First-principles data

gaseous MoCp2(NH2)2, name: diamidobis(cyclopentadienyl)molybdenum
functional: r2SCAN-D4//ωB97X-D3(BJ)
remark: not checked against measurements; a ground state's spin is unsure
adiabatic electron affinity: 0.48 eV
anion vertical detachment energy: 0.99 eV

gaseous GeCl2Br, name: bromodichlorogermyl radical
functional: binary-encounter-Bethe (BEB) theory on Hartree-Fock orbitals with an ωB97M-V threshold
remark: not checked against measurements
electron-impact ionization rate coefficient (Maxwellian electrons, kT = 2 eV): 2.7e-16 m³/s
electron-impact ionization rate coefficient (Maxwellian electrons, kT = 3 eV): 2.5e-15 m³/s
electron-impact ionization rate coefficient (Maxwellian electrons, kT = 5 eV): 1.7e-14 m³/s
electron-impact ionization rate coefficient (Maxwellian electrons, kT = 10 eV): 9.2e-14 m³/s